First-principles data

Rb(NH₃)₂Cl [#72]
functional: r2SCAN+rVV10
average Bader volume of Rb: 26.9 Å^3
average Bader volume of N: 18.2 Å^3
average Bader volume of H: 3.7 Å^3
average Bader volume of Cl: 33.0 Å^3

C₁₄H₂₄Si₂ [#12]
functional: r2SCAN+rVV10
average Bader volume of Si: 4.5 Å^3
average Bader volume of C: 14.1 Å^3
average Bader volume of H: 7.1 Å^3

Y3RhGa3Ge2 [P-62m]
functional: r2SCAN meta-GGA
average Bader volume of Y: 15.7 Å^3
average Bader volume of Rh: 22.0 Å^3
average Bader volume of Ga: 18.0 Å^3
average Bader volume of Ge: 26.2 Å^3

Ba₂CuZn₃Ga₄ [#115]
functional: r2SCAN meta-GGA
average Bader volume of Ba: 26.0 Å^3
average Bader volume of Cu: 18.3 Å^3
average Bader volume of Zn: 19.5 Å^3
average Bader volume of Ga: 21.8 Å^3

Sc₄Ta₂Ge₃C₃ [#15]
functional: r2SCAN meta-GGA
average Bader volume of Sc: 10.4 Å^3
average Bader volume of Ta: 13.7 Å^3
average Bader volume of Ge: 24.5 Å^3
average Bader volume of C: 14.8 Å^3

NaBaP₃O₉·3H₂O [#2]
functional: r2SCAN meta-GGA
average Bader volume of Na: 8.7 Å^3
average Bader volume of Ba: 24.1 Å^3
average Bader volume of H: 2.2 Å^3
average Bader volume of P: 3.0 Å^3
average Bader volume of O: 17.5 Å^3

LaZnIn [#194]
functional: r2SCAN meta-GGA
average Bader volume of La: 24.8 Å^3
average Bader volume of Zn: 22.2 Å^3
average Bader volume of In: 31.1 Å^3

Ba₂RhPd₄Sb₃ [#115]
functional: r2SCAN meta-GGA
average Bader volume of Ba: 25.3 Å^3
average Bader volume of Rh: 21.3 Å^3
average Bader volume of Pd: 21.6 Å^3
average Bader volume of Sb: 25.3 Å^3

C₁₃H₁₁Br₂NO [#2]
functional: r2SCAN+rVV10
average Bader volume of C: 10.4 Å^3
average Bader volume of H: 5.1 Å^3
average Bader volume of O: 20.1 Å^3
average Bader volume of N: 11.2 Å^3
average Bader volume of Br: 38.0 Å^3

V₂Mo₃Al [#12]
functional: r2SCAN meta-GGA
average Bader volume of V: 12.1 Å^3
average Bader volume of Mo: 17.4 Å^3
average Bader volume of Al: 11.8 Å^3

MgMoF5 [C2/c]
functional: r2SCAN+U
average Bader volume of Mg: 4.8 Å^3
average Bader volume of Mo: 13.3 Å^3
average Bader volume of F: 15.2 Å^3

VFe₉Al₂ [#123]
functional: r2SCAN meta-GGA
average Bader volume of V: 10.6 Å^3
average Bader volume of Fe: 13.4 Å^3
average Bader volume of Al: 7.0 Å^3

Mg₂Co₅P₃ [#36]
functional: r2SCAN meta-GGA
average Bader volume of Mg: 5.0 Å^3
average Bader volume of Co: 12.2 Å^3
average Bader volume of P: 16.1 Å^3

MgBeS₂ [#8]
functional: r2SCAN meta-GGA
average Bader volume of Mg: 6.2 Å^3
average Bader volume of Be: 2.1 Å^3
average Bader volume of S: 32.3 Å^3

La₆MgGe₂Se₁₄ [#143]
functional: r2SCAN+rVV10
average Bader volume of La: 21.6 Å^3
average Bader volume of Mg: 6.1 Å^3
average Bader volume of Ge: 14.5 Å^3
average Bader volume of Se: 31.8 Å^3

B2 TmTl
functional: r2SCAN meta-GGA
average Bader volume of Tm: 18.5 Å^3
average Bader volume of Tl: 33.3 Å^3